DFT results

When the (101) facet of tetragonal AlCr₅ in P4/mmm (5.5-Å-thick slab) is calculated with PBEsol+DMFT, the maximum dynamically screened moment of a d shell in the paramagnetic state is 4.505 μB and the instantaneous d-shell moment (maximum over sites) is 4.569 μB.
We ran r2SCAN+rVV10 on the (101) facet of tetragonal Hf₂La₂O₅Se₂ in I4/mmm (8.0-Å-thick slab) and found that its E_vac − E_CBM is 2.06 eV.
We ran HISS on CoAgCu4 in P4mm (remark: doubtful: the run may have ended in a false, metastable or unconverged electronic or spin state) and found that its maximum site-projected spin moment is 2.363 μB.
We ran PET-OMat-S (machine-learned potential) on a titanium-for-niobium substitution in tetragonal NbBiBa₂O₆ in I4/m (substitution level 1/4) and found that its energy of substitution is 0.07 eV.